Calculated properties

BiClNb in P3m1, trigonal by TPSS → mean density of states in a window of roughly ±0.2 eV centred on EF 0.557 states/eV per atom, average electron speed at the Fermi level 4.331 10⁵ m/s